Calculated properties

Task: estimate the r²SCAN result for Al3GaLi4O8 (C2, #5).
Answer: shear modulus 51 GPa and Young's modulus 131 GPa

Q: What does r²SCAN give for Nb2Fe2CoSi (Cmcm)?
A: The shear modulus is 106 GPa and the Young's modulus is 268 GPa.

Q: What does r²SCAN give for O2SSc2 (P63/mmc, #194)?
A: The shear modulus is 75 GPa and the Young's modulus is 193 GPa.

Task: estimate the r²SCAN result for Al2O4V (Imma, #74).
Answer: shear modulus 85 GPa and Young's modulus 224 GPa